Simulation summary

Q: What does r2SCAN meta-GGA give for ThCoB₄ [Cmmm]?
A: The enthalpy of formation is -0.50 eV per atom.